Crystal & Symmetry & Case & Method & Remark & Result \\
\hline
amorphous mixed oxide of indium, gallium and zinc in the atomic proportions 1:3:2 & - & H atom (neighbours Zn at 1.69 Å (which has 3 O), In at 2.03 Å (5 O); nearest O at 2.42 and 2.56 Å) at an O vacancy holding two H (charge 0; as two H on metals; the missing O was bonded to 1 In, 1 Ga and 2 Zn; nearest metals Zn at 1.7 Å, Ga at 1.9 Å, Zn at 2.3 Å, In at 2.4 Å and Zn at 3.5 Å) & HSE06 on r2SCAN geometries & such values missed their lab check, which had only other elements; a learned potential made the glass & C_Q(²H) 0.058 MHz; electric-field-gradient (EFG) asymmetry η 0.02 \\
gas-phase dissociation HfCp2F → HfCp2 + F & - & - & ωB97M-V//ωB97X-D3(BJ) & not checked against measurements; a ground state's spin is unsure & BDE at 0 K 6.89 eV \\
amorphous Si3N4, surface groups: 4.3 NH2/nm² + 4.3 NH/nm² & - & reaction NH2* + OctPO3H2 → C8H18O3P* + NH3 (OctPO3H2 = octylphosphonic acid), in-plane cell area 2.33 nm², pressure of the gas 10 Pa & transition-state theory on HSE06-D3(BJ)//r2SCAN+rVV10 & r2SCAN+rVV10 missed its lab check on sticking probabilities; its edge-sharing tetrahedra may be unusually reactive; one patch of a glass that a learned potential made; other bonds change too; the slab has a lower form; with estimated vibrations & common logarithm of the rate coefficient for the reverse process (per second) at 250 °C 3.9 \\
Ta(NtBu)(NEt2)3 adsorbed on bare bixbyite Y2O3(111) & - & associative (non-dissociative) adsorption at 0.52 nm⁻² & rev-vdW-DF2//r2SCAN+rVV10 & not checked against measurements & E_slab+ads − E_slab − E_ads,free -2.33 eV \\
ethanol/Ir(111) adsorption system with a clean substrate surface & - & associative (non-dissociative) adsorption at 0.98 nm⁻² & r2SCAN+rVV10 & this method missed its lab check & E_slab+ads − E_slab − E_ads,free -0.94 eV \\
the reaction Ru(CO)4(g) + 2 [Al(CH3)2Cl]2(g) → RuAl2(s) + 2 Al(CH3)Cl2(g) + 4 CO(g) + 6 CH3(g) & - & - & optB88-vdW//rev-vdW-DF2 & this method missed its lab check, putting depositions too far uphill & reaction energy from total electronic energies 13.70 eV; Gibbs reaction energy at 200 °C, all gases at 1 bar each 6.77 eV; Gibbs reaction energy at 300 °C, all gases at 1 bar each 5.50 eV; Gibbs reaction energy at 400 °C, all gases at 1 bar each 4.25 eV \\
hydrogen-free silicon oxycarbide glass with 9 atomic percent carbon (simulated as Si42C10O64) & - & one N2 molecule, at the saddle point of the bottleneck found in one amorphous cell, encircled by 6 Si, 1 C and 5 O atoms, centered 1.73 Å from the closest unperturbed network atom, N and O making the closest contact at 2.29 Å & r2SCAN+rVV10 & the glass is a bond-switching model; for the intact gas, which may also react with the glass & total Bader charge of the molecule -0.06 e; bond length r of the molecule 1.113 Å; Δr_max of the host atoms 0.69 Å; strain energy of the glass network 1.05 eV \\
CsCl-type PdSc & - & - & TASK & not checked against measurements & Sharvin conductance per unit area through the (001) plane 0.845 ×10¹⁵ S/m²; Sharvin conductance per unit area through the (110) plane 0.960 ×10¹⁵ S/m²; Sharvin conductance per unit area through the (111) plane 1.01 ×10¹⁵ S/m²; ⟨G/A⟩ in the ballistic limit, averaged over all plane normals 0.954 ×10¹⁵ S/m² \\
niobium carbide & Fm-3m & - & DFT-r2SCAN & - & bulk modulus B (uniform strain, no internal relaxation) 312 GPa \\
gas-phase reaction Ru(allyl)2(cod) + H2 → Ru(allyl)H(cod) + propene & - & cod: 1,5-cyclooctadiene & transition-state theory on CCSD(T)//PBE0-D3(BJ) & not checked against measurements; oxidative addition wasn't searched & log10 of the reaction frequency per molecule (s⁻¹) in 100 Pa of co-reactant at 200 °C -8.2; log10 of the reaction frequency per molecule (s⁻¹) in 100 Pa of co-reactant at 300 °C -6.0; log10 of the reaction frequency per molecule (s⁻¹) in 100 Pa of co-reactant at 400 °C -4.4 \\
amorphous gallium zinc oxide with an atomic Ga:Zn ratio of 1:1 & - & Ga atom (neighbours O at 1.82, 1.82 and 1.87 Å; nearest metal Zn at 2.71 Å; 1.87 Å from the defect) at an O vacancy (charge +1; the missing O was bonded to 2 Ga and 1 Zn; nearest metals Ga at 1.9 Å, Zn at 2.2 Å, Ga at 2.9 Å, Ga at 3.0 Å and Ga at 3.6 Å) & HSE06 on r2SCAN geometries & not checked against measurements; a learned potential made the glass; this method's Ga and In couplings were 30 to 70% too small in two measured radicals; the isotropic part lacks core polarization; this form is never the stable one in HSE06 & Ga-69 isotropic HFCC 812 MHz; smallest-magnitude principal component of the ⁶⁹Ga HFC tensor 753 MHz; ⁶⁹Ga hyperfine tensor eigenvalue of second-largest magnitude 755 MHz; largest-magnitude principal component of the gallium-69 hyperfine interaction 927 MHz \\
gas-phase EI fragmentation pathway TiCl(NH2)2 + e⁻ → Ti(NH2)2 + Cl⁺ + 2e⁻ & - & - & CCSD(T)//ωB97X-D3(BJ) & not checked against measurements & thermodynamic threshold (T = 0 K) 18.05 eV \\
free-standing slab model of the anatase (I41/amd) TiO2 (110) surface containing 6 cation layers & - & without adsorbed species & r2SCAN+rVV10 & not checked against measurements & surface stress along the 5.34 Å cell edge (tensile positive) -1.47 N/m; in-plane surface stress normal to the 5.34 Å lattice vector (positive = tensile) 0.65 N/m; magnitude of the shear component of the surface stress along the 5.34 Å axis 0.76 N/m \\
am-InGaZnO4 & - & O atom (neighbours Ga at 1.80 Å (which has 4 O), Zn at 1.90 Å (4 O), Zn at 1.95 Å (4 O)), defect-free, melt-quenched sample 2, broadened by 1 eV, energy scale aligned to the experimental peak of ZnO & LAK with a full core hole on r2SCAN geometries & not checked against measurements; a learned potential made the glass & cross-section at the top of the only O K-edge NEXAFS peak 1.14 Mb \\
hydroxylated m-HfO2(-111) with 2.3 terminal and 2.3 bridging OH groups per nm² & - & band of the antisymmetric C-H stretch of CH3 bonded to N (the higher in wavenumber of 2 such; 2 modes per cell) at the reacting site after the step O-H* + SiMe2(NMe2)2 → O-SiMe2(NMe2)* + HNMe2, cell area 1.3 nm² & DFT-PBEsol & not checked against measurements; the product may have lower forms; rough, from few k-points & absolute IR intensity A per cell (E ∥ surface, both directions summed) 15 km/mol \\
(101) surface of α-cristobalite SiO2 with 4.9 Q³ silanols/nm² & - & band of the O-H stretch of hydrogen-bonded OH bonded to Si (2 modes per cell) at the reacting site before the step Hf-O-H* + ZrCl4 → Hf-O-ZrCl3* + HCl (earlier: HfCl4 binds at O-H and loses Cl as HCl, then H2O replaces the grafted group's Cl with OH, releasing HCl (three times)), cell area 1.6 nm² & r2SCAN+rVV10 & such values missed their lab check in r2SCAN+rVV10 & intensity-weighted centroid of the harmonic frequencies 3338 cm-1; harmonic wavenumber with deuterium substituted for hydrogen 2438 cm-1 \\
gas-phase dissociation TiCpF → TiCp + F & - & - & CCSD(T)//ωB97X-D3(BJ) & not checked against measurements; a ground state's spin is unsure & BDE at 0 K 6.80 eV \\
step in which adsorbed RhCl(CO)2 and adsorbed AlI2 react to give adsorbed Rh(CO)2 and adsorbed AlClI2 on Al/Rh-terminated RhAl(110) & - & - & harmonic transition-state theory on optB88-vdW//rev-vdW-DF2 & the same calculation in rev-vdW-DF2 missed its lab check on barriers; a pose with a barely broken bond is lower; close to its periodic image, so may depend on the cell's size & base-10 logarithm of the per-site forward rate constant in s⁻¹ at 200 °C and unit coverages 10.7; base-10 logarithm of the per-site forward rate constant in s⁻¹ at 300 °C and unit coverages 11.1; base-10 logarithm of the per-site forward rate constant in s⁻¹ at 400 °C and unit coverages 11.5; 300 °C reverse rate constant per site at unit coverages, log10(k/s⁻¹) 3.5 \\
rutile TiO2 with 1 Ti replaced by Sn in a supercell of 8 formula units & - & (110)-oriented film under +2% biaxial strain, space group Cm & DFT-PBEsol & not checked against measurements & E(strained) − E(stress-free) 28.2 meV per formula unit; mean in-plane stress σ∥ (tension positive) 6.4 GPa \\
tantalum & Im-3m & one-dimensional strain normal to (100), laterally clamped & DFT-PBEsol & past the first instability in r2SCAN & Cauchy stress at 21% tensile strain 31.5 GPa; Cauchy stress at 24% tensile strain 33.2 GPa; Cauchy stress at 27% tensile strain 34.0 GPa; Cauchy stress at 30% tensile strain 34.5 GPa; Cauchy stress at 33% tensile strain 34.4 GPa; Cauchy stress at 36% tensile strain 34.2 GPa \\
monoclinic zirconia & P21/c & Mg_Zr defect, charge -1, spin 1/2, about C1 symmetry, nucleus: Zr with 7 O at 2.03 to 2.25 Å, 2.2 Å from the atom with the most spin & DD-PBE0 on HSE06 geometries & this charge is never the stable one; the isotropic part is numerically unsure by about 3 MHz; the isotropic part lacks core polarization & ⁹¹Zr Fermi contact term A_iso 11.2 MHz \\
4H-SiC & P63mc & Cr on Si's site, 4H polytype, charge -2, spin 2, on the quasi-cubic site of Si, about C3v symmetry, nucleus: C with 3 Si at 1.81 to 1.83 Å and 1 Cr at 2.07 Å, 2.07 Å from the atom with the most spin, mean of 3 alike & r2SCAN on HSE06 geometries & - & local spin population from Voronoi analysis 0.028 electrons \\
alpha-quartz germanium dioxide & - & H_O defect & G0W0 from r2SCAN + r2SCAN relaxation energies & the host's gap may be too narrow; the carriers probably lie mostly on the host's atoms; not converged with the cell's size; not checked against measurements & acceptor ionization energy (0/-) 5.32 eV \\
wurtzite-type AlN with zinc substituted on 16.7% and silicon on 16.7% of the cation sites & - & single-domain (0001) epitaxial film, 0% biaxial strain, alloy modeled by one Al32Zn8Si8N48 SQS & DFT (LDA) & not checked against measurements & piezoelectric coefficient e33 1.33 C/m2; piezoelectric coefficient e31 -0.59 C/m2; piezoelectric coefficient e15 -0.36 C/m2; clamped-film piezoelectric coefficient e31,f -0.98 C/m2 \\
4-atom In nanocluster on Ru(0001) with O occupying 25% of the hcp hollows in a (2×2) superstructure & - & lowest-energy 2D structure, lying flat & r2SCAN+rVV10 & the slab's magnetism may be an artefact & d_min(In-In) in the cluster 2.98 Å; shortest interatomic distance to Ru in the surface 2.69 Å; overall charge state of the cluster from Bader charge analysis 1.53 e; Hirshfeld-partitioned net spin moment on the supported cluster 0.0 Bohr magnetons; E_adh (vs. isolated cluster at its as-adsorbed geometry, positive if bound) 8.87 eV \\
Lu,Nb-codoped polar orthorhombic ZrO2 (Pca2₁) with 6.25% Lu and 6.25% Nb on the cation sites & - & zero pressure, single Zr28Lu2Nb2O64 SQS realization, uniform (no nucleation or domain walls) switching via Pbcm with through-plane O displacement past the cations & DFT-PBEsol & the same calculation in r2SCAN+rVV10 missed its lab check; real films switch at far lower fields & intrinsic coercive field from the maximum slope of the switching path, forward 14.4 MV/cm; intrinsic coercive field from max. dE/dP along the path, backward switching 14.4 MV/cm \\
β-phase Ga2O3(010) surface after hydroxylation, with areal densities of 5.8 nm⁻² for terminal OH and 5.8 nm⁻² for bridging OH & - & reaction O-GaMe2* + O → O-GaMe(CH2)* + OH (hydrogen abstraction by a radical; following O-H* + GaMe3 → O-GaMe2* + CH4; the grafted Ga is bonded to one O and one OH of the surface), 1.37 nm² surface cell & HSE06-D3(BJ)//r2SCAN+rVV10 & not checked against measurements; a spin crossing wasn't calculated & surface reaction barrier from the adsorbed reactant, E_act 0.31 eV; transition state energy with respect to the isolated reactants -0.01 eV \\
gaseous AlMe(iPr) & - & name: isopropyl(methyl)aluminium & ωB97M-V//ωB97X-D3(BJ) & - & cation energy change on optimisation from the neutral molecule's geometry -0.82 eV; ΔE_relax (anion, neutral geometry → anion geometry) -0.27 eV \\
TaO(NH2)2 + NH2⁺ product channel in the gas-phase dissociation of TaO(NH2)3⁺ & - & - & ωB97M-V//ωB97X-D3(BJ) & not checked against measurements & dissociation energy D_0 6.55 eV \\
gas-phase reaction Ta(CF3)Cl4 → TaCl4 + CF3 & - & - & PBE0-D3(BJ) & - & Ta-C internuclear distance to the outgoing ligand in the undissociated reactant 2.257 Å; cumulative Wiberg-Mayer bond order of the leaving ligand to the remaining fragment 0.71; relaxed force constant of the dissociating bond 167 N/m; total Bader charge of the departing ligand in the reactant complex -0.50 e; electronic bond dissociation energy without fragment relaxation 266 kJ/mol \\
Si(100)-(2×1):H with one H on each dimer atom & - & etch step (*O)2(*SiH)SiH + H(g) → (*O)(*SiH)SiH2 + *O• (H• breaking the Si-O back bond, from the Si side; O inserted in two of its back bonds), 1.18 nm² surface cell & rev-vdW-DF2//r2SCAN+rVV10 & not checked against measurements; other bonds change too & product energy with respect to the separated reactants -1.81 eV \\
gas-phase dissociative electron attachment e⁻ + GeMeBr3 → GeMeBr2⁻ + Br & - & - & B2GP-PLYP-D3(BJ)//ωB97X-D3(BJ) & not checked against measurements & thermodynamic threshold (T = 0 K) 0.42 eV \\